Calculations on InGaAl2AsSb3 (space group Pm) with GGA-PBEsol yield a mean atomic volume of 29 Å3/atom.